Simulation summary

rev-vdW-DF2 run on loss of one O atom from adsorbed CH2C(O)CHNCH2O to the Cu(111) surface, leaving CH2NCHC(CH2)O* and O* finished: length of the breaking C-O bond in the transition state = 1.92 Å, abs(ν_imag) at the TS, rigid slab = 361 cm-1, net adsorbate charge at the transition state from Bader analysis = -1.54 e, E_ZPE(TS) − E_ZPE(IS) = -0.09 eV
r2SCAN+rVV10//rev-vdW-DF2 run on SiH2OC(CF3)(CHC(CF3)(O)) adsorbed on the Rh (211) facet (remark: the same calculation in rev-vdW-DF2 missed its lab check; some starts fell apart, so it may be short-lived; the slab's lower magnetic state isn't used) finished: formation energy w.r.t. H2O(g), CH4(g), SiH4(g), HF(g) and H2(g) = 6.08 eV
B3LYP-D4/C-PCM run on intermediate in the aqueous cleavage of the Si-C bond of Si(OH)3-CH2SiH3 (a cluster model of SiC or SiCO) by two HF, 3 further explicit waters, etchant at 1 mol/L, its parts already together, associative path; at this point: adduct finished: Si–C_LG distance (LG: leaving group) = 1.873 Å, Si-F bond length (entering group) = 1.747 Å, entering group–reaction centre–leaving group bond angle = 91 degrees
ωB97X-D3(BJ) run on gaseous WCl4Br⁺, singlet, cation of: bromotetrachlorotungsten finished: smallest tungsten–chlorine internuclear separation (central atom to ligand) = 2.200 Å, longest center-to-ligand W–Cl distance = 2.233 Å, W–Br distance = 2.322 Å, minimum bond angle θ(Br–W–Cl) = 92 degrees, ∠(Br–W–Cl)_max = 118 degrees, smallest angle between two W–Cl bonds at the same W atom = 89 degrees
r2SCAN run on amorphous indium zinc oxide with an atomic In:Zn ratio of 1:1, O atom (bonded to 3 In and 1 Zn; 3.71 Å from the defect) at an O vacancy (charge 0; the missing O was bonded to 4 In; nearest metals In at 1.7 Å, In at 2.2 Å, In at 2.3 Å, In at 2.6 Å and Zn at 3.1 Å) (remark: not checked against measurements; a learned potential made the glass; includes a lasting rearrangement of the glass; with the core hole its sign may differ) finished: initial-state contribution to the O 1s binding energy shift from the average over O atoms in the defect-free film = 0.34 eV, defect-induced initial-state shift in the O 1s binding energy of the same atom = -0.16 eV
PBEsol run on monoclinic P21/c Hf0.5Zr0.5O2 with 6.25% cation-site Gd doping and 1.56% of O sites vacant for charge compensation, clamped to the polar phase's (001) plane at -3% biaxial strain, in its own lowest orientation, one quasi-random Hf15Zr15Gd2O63 cell (remark: not checked against measurements) finished: energy relative to the polar orthorhombic Pca2_1 film = -23.7 meV per formula unit
harmonic transition-state theory on r2SCAN+rVV10//rev-vdW-DF2 run on CH3OH* dissociation to CH3O* + H* on Si-terminated PtSi(011) (cell axes ordered b < a < c) (remark: the same calculation in rev-vdW-DF2 missed its lab check on barriers) finished: log10 of the forward rate constant in s⁻¹ at 200 °C = 10.6, log10 of the forward rate constant in s⁻¹ at 300 °C = 11.0, log10 of the forward rate constant in s⁻¹ at 400 °C = 11.2, common logarithm of the rate constant of the back reaction in s⁻¹ per site, at 300 °C and unit coverages = -4.3, base-10 logarithm of the reactive sticking coefficient at 300 °C = 0.0
harmonic transition-state theory on r2SCAN+rVV10//rev-vdW-DF2 run on Cl transfer from adsorbed Al(CH3CH(CH2)CH3)3Cl to the Al-terminated Al3Ta(110) surface to leave adsorbed Al(CH3CH(CH2)CH3)3 (remark: the same calculation in rev-vdW-DF2 missed its lab check on barriers) finished: log10 of the forward rate constant in s⁻¹ at 200 °C = 7.1, log10 of the forward rate constant in s⁻¹ at 300 °C = 8.2, log10 of the forward rate constant in s⁻¹ at 400 °C = 8.9, common logarithm of the rate constant of the back reaction in s⁻¹ per site, at 300 °C and unit coverages = 9.3